[PBEsol] HfO2 (monoclinic, P21/c) with La at 12.5% of the cation sites, clustered on neighbouring sites, and charge-balancing vacancies at 3.12% of the O sites, stress-free, Hf28La4O62 cell (remark: not checked against measurements; the polar phase is strongly distorted): energy relative to the polar orthorhombic Pca2_1 phase = -17.7 meV per formula unit